{"compound": "CdHg3S2Te2", "space_group": "Amm2", "method": "TM", "calculated E_gap [eV]": 0.0}
{"compound": "HgS₃Zn₂", "space_group": "P3m1", "system": "(112̄0) facet, film thickness 7.8 Å", "method": "r2SCAN meta-GGA", "calculated E_gap [eV]": 2.0}
{"compound": "Ag₄BaSb₂", "space_group": "P4₂/mnm", "system": "(001) facet, film thickness 11.2 Å", "method": "HSEsol", "calculated E_gap [eV]": 0.0}
{"compound": "BGaP₂", "space_group": "Cmmm", "method": "r2SCAN meta-GGA", "calculated E_gap [eV]": 0.6}
{"compound": "IrPd2Te6", "space_group": "P-31m", "system": "(10-10) surface, 6.2 Å film", "method": "HISS", "calculated E_gap [eV]": 0.0}
{"compound": "MnBiSe2Br", "space_group": "Pnma", "system": "(001) surface, 12.7 Å film", "method": "HSE06 hybrid DFT", "remark": "not the ground state", "calculated E_gap [eV]": 1.3}
{"compound": "N₆TaTi₅", "space_group": "C2/m", "method": "SOGGA", "calculated E_gap [eV]": 0.0}
{"compound": "AgPtY", "space_group": "Cmcm", "method": "rev-vdW-DF2", "calculated E_gap [eV]": 0.0}
{"compound": "Mo6Cr7", "space_group": "R-3m", "method": "HISS", "calculated E_gap [eV]": 0.0}
{"compound": "AsBi₆Sb₂Sn₃", "space_group": "C2/m", "method": "GGA-PBEsol", "calculated E_gap [eV]": 0.0}
{"compound": "SSe₇Zr₄", "space_group": "R3m", "method": "evGW0@r²SCAN", "calculated E_gap [eV]": 0.8}
{"compound": "AlFe₄Hf₄In₃Ir₂Rh₂", "space_group": "Fmm2", "method": "HSE12", "remark": "doubtful", "calculated E_gap [eV]": 1.0}
{"compound": "Al₄Ca₂CuPd", "space_group": "Amm2", "system": "(010) facet, film thickness 8.3 Å", "method": "HISS", "calculated E_gap [eV]": 0.0}
{"compound": "LaAg4Al2", "space_group": "I4/mmm", "system": "(100) surface, 3.5 Å film", "method": "r²SCAN+SOC", "calculated E_gap [eV]": 0.0}
{"compound": "AgAs₂LiRa", "space_group": "I4̄m2", "system": "(100) facet, film thickness 6.9 Å", "method": "HSE06 hybrid DFT", "calculated E_gap [eV]": 0.0}
{"compound": "hexagonal Br₃La", "system": "(0001) facet, film thickness 20.0 Å", "method": "r²SCAN+D4", "calculated E_gap [eV]": 3.4, "lab value": "bulk Br3La (P63/m): band gap 5.3 eV"}